DFT results

a-GeO2, one N2 molecule, solute at rest in its lowest-energy site in one amorphous cell, centred 3.41 Å from the nearest atom of the solute-free host, minimum solute–host separation r(N–O) = 3.13 Å by r²SCAN+rVV10 (remark: a learned potential made the glass) → Bader charge of the molecule 0.00 e, bond length in the molecule 1.112 Å, largest displacement of an atom of the glass 0.03 Å, strain energy of the glass 0.00 eV